DFT results

At the DFT-PBE level, Ca3AsPO8 (R3m) (remark: doubtful) shows a directionally averaged hole effective mass (harmonic mean) of 1.901 m_e.
At the rVV10 level, ZnSn3O4 (No. 25) shows a directionally averaged hole effective mass (harmonic mean) of 0.715 m_e.
At the GLLB-SC level, Ga3InP4 (No. 8) shows a directionally averaged hole effective mass (harmonic mean) of 0.276 m_e.
At the LAK level, BaH2GeO4 (No. 122) (remark: doubtful) shows a directionally averaged hole effective mass (harmonic mean) of 4.565 m_e.
At the PBE+D3(BJ) level, PtZrHf2S8 (No. 2) shows a directionally averaged hole effective mass (harmonic mean) of 0.622 m_e, a Voigt–Reuss–Hill shear modulus of 26.05 GPa, a polycrystalline Young's modulus (Hill) of 63.72 GPa, a maximum zone-centre vibrational frequency of the computational cell of 338.2 cm^-1 and a ν (Hill average) of 0.223.
At the PBE+D3(BJ) level, MgSiO3 (C2/m) shows a directionally averaged hole effective mass (harmonic mean) of 2.571 m_e.
According to DFT-PBE, Zr3HfO8 (No. 121) (remark: doubtful) has a directionally averaged hole effective mass (harmonic mean) of 1.630 m_e.
According to DFT-r2SCAN, BiLiI4 (No. 74) has a directionally averaged hole effective mass (harmonic mean) of 0.779 m_e.
According to DFT (LDA), Al4GeO8 (No. 12) has a directionally averaged hole effective mass (harmonic mean) of 4.242 m_e.
According to DFT-PBE, InAlO3 (Cm) (remark: doubtful) has a directionally averaged hole effective mass (harmonic mean) of 2.646 m_e.
According to PBE+D3(BJ), BaSrH3NO6 (P-6) (remark: doubtful) has a directionally averaged hole effective mass (harmonic mean) of 4.030 m_e.
At the WC level, Ba2Se3S (Pc) (remark: doubtful) shows a directionally averaged hole effective mass (harmonic mean) of 1.298 m_e.